Simulation summary

crystal, system, method, remark, adsorption energy prior to reaction (negative values indicate binding) [eV], energy of reaction ΔEr (reactants and products both separated) [eV], "energy of the adsorbed products relative to the separated reactants, prior to desorption [eV]", volatile by-product desorption energy [eV]
(101) face of α-cristobalite (SiO₂) bearing 4.9 single silanols (≡Si–OH) per square nanometre, "reaction O-BCl2* + H2 → O-BHCl* + HCl (co-reactant's ligand exchange; following O-H* + BCl3 → O-BCl2* + HCl; the grafted B is bonded to one O of the surface), calculated in a cell of 1.63 square nanometers", HSE06-D3(BJ)//r2SCAN+rVV10 with a CCSD(T) cluster correction, not checked against measurements, -0.09, 0.60, 0.16, 0.44